Computed values

Sc2O3 in non-crystalline form, one Kr atom, lowest-energy solute site in one amorphous cell, centred 0.98 Å from the nearest atom of the solute-free host, minimum solute–host separation r(Kr–O) = 2.66 Å / rev-vdW-DF2 on r2SCAN+rVV10 geometries (remark: not checked against measurements; a learned potential made the glass; bonds of the glass change) / incorporation energy E_inc (free-gas reference, negative means bound): 2.74 eV
TiSi (titanium monosilicide) (Pnma, orthorhombic), Ni_i / PBEsol on r2SCAN geometries (remark: not checked against measurements) / dissolution energy of Ni, referenced to bulk Ni: 1.33 eV
TaN (tantalum nitride) (P-6m2, hexagonal), Fe_i / optB86b-vdW on r2SCAN geometries (remark: not checked against measurements) / dissolution energy of Fe, referenced to bulk Fe: 6.74 eV
amorphous As2Se3, one CO molecule, at one cell's lowest site, centred 3.26 Å from the nearest atom of the undisturbed glass, closest contact O to Se 3.35 Å / r2SCAN+rVV10 (remark: not checked against measurements; a learned potential made the glass) / incorporation energy E_inc (free-gas reference, negative means bound): -0.22 eV / zero-point vibrational energy (ZPVE) correction to the solution energy: 0.02 eV
Mo3Si (trimolybdenum silicide) (Pm-3n, cubic), Sb_i / r2SCAN (remark: not checked against measurements; it pushes an atom of Si off its site) / dissolution energy of Sb, referenced to bulk Sb: 7.83 eV
TiB2 (titanium diboride) (P6/mmm, hexagonal), Sn_i / optB86b-vdW on r2SCAN geometries (remark: not checked against measurements; may not be converged with the cell's size; it pushes an atom of B off its site) / dissolution energy of Sn, referenced to bulk Sn: 13.64 eV
RuTi (Pm-3m, cubic), Sc_Ti, rich limits from the elemental reference phases or the onset of spontaneous vacancy formation, neglecting secondary compound phases / PBEsol on r2SCAN geometries (remark: not checked against measurements) / solution energy of Sc under Ru-rich conditions, relative to bulk Sc: -1.23 eV / solution energy of Sc under Ti-rich conditions, relative to bulk Sc: 0.28 eV
Ni3Si (trinickel silicide) (Pm-3m, cubic), S_i, most stable position, S coordination: 6 Ni + 2 Si, S source: S2(g) / r2SCAN (remark: not checked against measurements; the small cell strains the interstitial, raising its energy) / dissolution energy neglecting zero-point vibrations: 3.61 eV / ZPE-corrected solution energy: 3.65 eV
Ti5Si3 (P63/mcm), Rh on Si's site, rich limits set by the pure elements or spontaneous vacancies, ignoring other compounds / r2SCAN (remark: not checked against measurements) / solution energy of Rh under Ti-rich conditions, relative to bulk Rh: -0.96 eV / solution energy of Rh under Si-rich conditions, relative to bulk Rh: 1.22 eV
TiTaN2 (I4_1/amd, tetragonal), Sn_i, chemically ordered alloy / r2SCAN (remark: not checked against measurements; it pushes an atom of N off its site) / dissolution energy of Sn, referenced to bulk Sn: 12.77 eV
Ni2Al3 (P-3m1, trigonal), Ar_i, most stable site, Ar next to 4 Al and 1 Ni, host Al/Ni displaced off the lattice sites, Ar taken from Ar gas / r2SCAN+rVV10 on rescaled r2SCAN geometries (remark: not checked against measurements) / dissolution energy neglecting zero-point vibrations: 6.60 eV / ΔE_sol (with r2SCAN ZPE correction): 6.65 eV
an extra Rh atom in amorphous TeO2, charge 0, mean over cells' lowest sites / r2SCAN (remark: not checked against measurements; a learned potential made the glass) / E_sol (ref. bulk Rh): 1.25 eV / insertion energy relative to an isolated Rh atom: -4.16 eV
VN (vanadium nitride) (P-6m2, hexagonal), Be_N, rich limits from the elemental reference phases or the onset of spontaneous vacancy formation, neglecting secondary compound phases / RPBE on r2SCAN geometries (remark: not checked against measurements; a structure wasn't relaxed in its final electronic state) / solution energy of Be under V-rich conditions, relative to bulk Be: 3.74 eV / solution energy of Be under N-rich conditions, relative to bulk Be: 5.69 eV
GeO2 in non-crystalline form, one H2 molecule, lowest-energy solute site in one amorphous cell, centred 2.91 Å from the nearest atom of the solute-free host, minimum solute–host separation r(H–O) = 2.69 Å / PBE0-D3(BJ) on r2SCAN+rVV10 geometries (remark: not checked against measurements; a learned potential made the glass) / incorporation energy E_inc (free-gas reference, negative means bound): -0.12 eV
NiSi (nickel monosilicide) (Pnma, orthorhombic), Bi_Ni / r2SCAN (remark: not checked against measurements) / heat of solution of bismuth (references: bulk Bi and bulk Ni): 6.56 eV
excess Li atom in non-crystalline NbN, optimized from starting points in the largest free-volume pockets, avg. over sites / r2SCAN (remark: not checked against measurements; a learned potential made the glass) / E_sol (ref. bulk Li): -0.70 eV
HfC (hafnium carbide) (Fm-3m, cubic), Si_i / RPBE on r2SCAN geometries (remark: not checked against measurements) / dissolution energy of Si, referenced to bulk Si: 5.48 eV
HfN (Fm-3m), Ar trapped at a vacancy of N, Ar next to 6 Hf and 12 N, including the vacancy's formation, Ar taken from Ar gas, removed N referred to the pure element / r2SCAN (remark: not checked against measurements) / dissolution energy neglecting zero-point vibrations: 13.34 eV / ZPE-corrected solution energy: 13.38 eV
excess Ir atom in non-crystalline Si2N2O, charge +2, Fermi level at the gap centre, ⟨lowest-energy site⟩ averaged over the simulation cells / PBEsol on r2SCAN geometries (remark: not checked against measurements; a learned potential made the glass; the guest binds to a flaw of the glass in some cells) / E_sol (ref. bulk Ir): 5.64 eV / insertion energy relative to an isolated Ir atom: -2.73 eV
V2N (divanadium nitride) (P-31m, trigonal), Zn_V / PBEsol on r2SCAN geometries (remark: not checked against measurements) / heat of solution of zinc (references: bulk Zn and bulk V): 2.73 eV
Zr (zirconium) (P6_3/mmc, hexagonal), Hf_Zr / RPBE on r2SCAN geometries (remark: not checked against measurements) / dissolution energy of Hf, referenced to bulk Hf: 0.00 eV
NbC (Fm-3m), Zn on C's site / optB86b-vdW on r2SCAN geometries (remark: not checked against measurements) / defect formation energy of dissolved Zn, carbon chemical potential from diamond, Zn from its bulk: 3.19 eV
Nb2N (P-31m), F trapped at a vacancy of Nb, F next to 3 Nb and 3 N, including the vacancy's formation, F taken from F2 gas, removed Nb referred to the pure element / PBEsol on rescaled r2SCAN geometries (remark: not checked against measurements) / dissolution energy neglecting zero-point vibrations: 0.26 eV / ΔE_sol (with r2SCAN ZPE correction): 0.29 eV
amorphous Ta2O5, one Ne atom, at one cell's lowest site, centred 2.55 Å from the nearest atom of the undisturbed glass, closest contact Ne to O 2.63 Å / rev-vdW-DF2 on r2SCAN+rVV10 geometries (remark: not checked against measurements; a learned potential made the glass) / incorporation energy E_inc (free-gas reference, negative means bound): 0.05 eV